Crystal  Space group  System  Method  Remark  Result
WN$_{2}$  P-6m2  (10-10) biaxial strain, ε = +1.2%  PET-OMAD-S (machine-learned potential)  -  E$_{strain}$ 6.592 meV atom⁻¹; mean in-plane stress σ$_{∥}$ (positive = tensile) 9.223 GPa
Mn$_{2}$B$_{2}$Si  Cmmm  (001) biaxial strain, ε = -0.8%  PET-OMat-S (machine-learned potential)  -  E$_{strain}$ 1.460 meV atom⁻¹; mean in-plane stress σ$_{∥}$ (positive = tensile) -3.089 GPa
Ba$_{4}$Pt$_{2}$ZnCuSb$_{4}$  Imm2  -3% uniaxial deformation along [001], cell otherwise fixed  PET-OMat-S (machine-learned potential)  -  E$_{strain}$ 7.851 meV atom⁻¹; tension-positive uniaxial stress -2.830 GPa
KAgC$_{2}$  P4/mmm  (110) biaxial strain, ε = -1.5%  LDA  -  E$_{strain}$ 7.031 meV atom⁻¹; mean in-plane stress σ$_{∥}$ (positive = tensile) -3.416 GPa
YScAl$_{2}$N$_{4}$  C2/m  (010) plane strained biaxially by +2.4%, remaining dimensions unchanged  MACE-MPA-0+D3(BJ) (machine-learned potential)  -  E$_{strain}$ 18.01 meV atom⁻¹; mean in-plane stress σ$_{∥}$ (positive = tensile) 10.56 GPa
BaCaZnTe$_{3}$  Cmcm  sheared by +6.75% between the [001] and [100] axes  PET-OMat-S (machine-learned potential)  -  E$_{strain}$ 8.308 meV atom⁻¹; shear stress 1.142 GPa
3R-MoS$_{2}$  -  sheared by +1.2% between the [1-100] and [0001] axes  r2SCAN+D3(BJ)  -  E$_{strain}$ 0.144 meV atom⁻¹; shear stress 0.222 GPa
2H-SiC  P63mc  +1.6% uniaxial strain along [1-100], other dimensions held  PET-OMat-S (machine-learned potential)  -  E$_{strain}$ 4.053 meV atom⁻¹; tension-positive uniaxial stress 7.612 GPa
CeScSi  I4/mmm  (001) plane strained biaxially by -3%, remaining dimensions unchanged  HSE06  doubtful  E$_{strain}$ 26.00 meV atom⁻¹; mean in-plane stress σ$_{∥}$ (positive = tensile) -5.888 GPa
CaGeO$_{3}$ perovskite  Pnma  (100) plane strained biaxially by -2.25%, remaining dimensions unchanged  r2SCAN+D3(BJ)  -  E$_{strain}$ 17.19 meV atom⁻¹; mean in-plane stress σ$_{∥}$ (positive = tensile) -12.60 GPa
ordered CaAs$_{0.25}$P$_{2.75}$  P1  (100) biaxial strain, ε = -1%  MACE-MPA-0 (machine-learned potential)  -  E$_{strain}$ 0.875 meV atom⁻¹; mean in-plane stress σ$_{∥}$ (positive = tensile) -0.621 GPa
Zn$_{6}$S$_{5}$Te  Cm  +2% uniaxial deformation along [010], cell otherwise fixed  r2SCAN+D4  -  E$_{strain}$ 3.211 meV atom⁻¹; tension-positive uniaxial stress 2.439 GPa